Formula	System	Method	Remark	Result
breakdown of CCHCHCHCCHC already adsorbed on iridium (111) into CCHCHCHC* and CHC*	-	optB88-vdW//rev-vdW-DF2	the same calculation in rev-vdW-DF2 missed its lab check	activation energy (Ea) relative to the adsorbed reactant state 1.56 eV
H2O* → OH* + H* on Ru(10-15) already carrying 13.3 × 10¹⁴ O adatoms/cm²	cell cross-section 1.35 nm^2	rev-vdW-DF2	this method missed its lab check on clean surfaces' barriers; the layer rearranges into a higher form than its reference, and a lower one may exist; the barrier may be too high, as the path starts above the reactants' lowest state; the search may have missed a lower arrangement of the layer	activation energy (Ea) relative to the adsorbed reactant state 1.92 eV; reverse activation barrier from the separately adsorbed products 0.84 eV
reaction MoH2(Cp)* → MoH(Cp)* + H* on Mo(111)	-	optB88-vdW//rev-vdW-DF2	the same calculation in rev-vdW-DF2 missed its lab check	activation energy (Ea) relative to the adsorbed reactant state 0.12 eV
the reaction cyclo[CH2CH2CH2CH2CH]* → cyclo[CH2CH2CH2CHCH]* + H* on Al-terminated γ-TiAl(110)	-	RPBE//rev-vdW-DF2	-	activation energy (Ea) relative to the adsorbed reactant state 0.99 eV